amorphous InGaZnO4 (cooled at 270 K/ps), O atom (bonded to 2 In and 1 Ga; 3.01 Å from the defect) at an O vacancy holding two H (charge 0; as two H on metals; the missing O was bonded to 2 In, 1 Ga and 1 Zn; nearest metals Ga at 1.8 Å, In at 2.2 Å, In at 2.3 Å, Zn at 2.3 Å and In at 3.6 Å)
functional: LAK on r2SCAN geometries
remark: such values missed their lab check; a learned potential made the glass
¹⁷O QCC (C_Q): 4.28 MHz